Simulation summary

Task: estimate the r²SCAN result for Sc2RuCu (P4/mmm).
Answer: spectral reflectance R(λ) at 450 nm 46 %, spectral reflectance R(λ) at 550 nm 47 %, spectral reflectance R(λ) at 633 nm 49 % and spectral reflectance R(λ) at 650 nm 50 %

Q: What does r²SCAN give for B11 ZrAg (P4/nmm)?
A: The spectral reflectance R(λ) at 450 nm is 65 %, the spectral reflectance R(λ) at 550 nm is 55 %, the spectral reflectance R(λ) at 633 nm is 56 % and the spectral reflectance R(λ) at 650 nm is 56 %.

Task: estimate the r²SCAN result for Zn8Cu4Sr (I4/mmm).
Answer: spectral reflectance R(λ) at 450 nm 62 %, spectral reflectance R(λ) at 550 nm 68 %, spectral reflectance R(λ) at 633 nm 72 % and spectral reflectance R(λ) at 650 nm 74 %

Q: What does r²SCAN give for NbPdP (Pnma)?
A: The spectral reflectance R(λ) at 450 nm is 45 %, the spectral reflectance R(λ) at 550 nm is 49 %, the spectral reflectance R(λ) at 633 nm is 50 % and the spectral reflectance R(λ) at 650 nm is 50 %.